Calculated properties

Pt6AgAu5 (I4mm) was studied in PET-OMat-S (machine-learned potential), where its polycrystalline shear modulus in the Voigt-Reuss-Hill approximation equals 28.42 GPa, its E_VRH equals 80.72 GPa, its maximum zone-centre phonon frequency ω_max of the modelled cell equals 169.0 cm^-1 and its mixing energy relative to PtAu and PtAg in the P4/mmm structure equals -9.589 meV atom⁻¹.
A neutral Si vacancy defect in SiC7 (P-42m, tetragonal) (32-atom supercell at +0.8% (001) epitaxial strain) was studied in HSE, where its calculated gap between the highest occupied and lowest unoccupied levels equals 0.000 eV, its M_tot per cell equals 2 μB and its maximum atom-resolved spin moment equals 0.285 μB.